We ran r²SCAN on In1 Ir2 Ti1 in P4/mmm, #123 and found that its density of states within about 0.2 eV of the Fermi level is 0.452 states/eV per atom, its mean Fermi velocity is 4.378 10⁵ m/s, its Drude plasma energy (mean over directions) is 4.185 eV, its Drude plasma energy (in the basal plane) is 1.887 eV, its Drude plasma energy (along c) is 6.740 eV and its resistivity times mean free path, ρλ (mean over directions) is 15.01 10⁻¹⁶ Ω m². When PdIn in Pm-3m (+2.25% uniaxial strain along [111], other dimensions held) is calculated with PBEsol, the density of states within about 0.2 eV of the Fermi level is 0.365 states/eV per atom, the mean Fermi velocity is 9.649 10⁵ m/s, the energy relative to the unstrained cell is 5.203 meV/atom and the uniaxial stress, positive in tension is 4.245 GPa. We ran optB88-vdW on B2 VRu in Pm-3m and found that its density of states within about 0.2 eV of the Fermi level is 1.746 states/eV per atom and its mean Fermi velocity is 2.919 10⁵ m/s. We ran PBEsol on ZrCrN in P4/nmm and found that its density of states within about 0.2 eV of the Fermi level is 0.576 states/eV per atom, its shear modulus (Hill average) is 115.7 GPa, its Young's modulus (Hill average) is 301.9 GPa, its elastic constant C11 is 462.0 GPa, its elastic constant C12 is 190.1 GPa and its elastic constant C13 is 142.1 GPa. When Ba2 Li1 O6 Ru1 in Fm-3m, #225 is calculated with r²SCAN+SOC, the density of states within about 0.2 eV of the Fermi level is 0.560 states/eV per atom. When CrB-type YGe in Cmcm is calculated with AM05, the density of states within about 0.2 eV of the Fermi level is 0.487 states/eV per atom and the mean Fermi velocity is 4.697 10⁵ m/s. When Ca1 La1 Rh2 in Fm-3m, #225 is calculated with HSE12s+SOC, the density of states within about 0.2 eV of the Fermi level is 0.405 states/eV per atom and the mean Fermi velocity is 6.852 10⁵ m/s. We ran LDA on white tin (Sn) and found that its density of states within about 0.2 eV of the Fermi level is 0.488 states/eV per atom and its mean Fermi velocity is 12.38 10⁵ m/s.